Formula; Space group; Functional; Modulus of rigidity [GPa]; Young's modulus [GPa]
NaHf4N5; Immm, #71; r2SCAN meta-GGA; 167; 402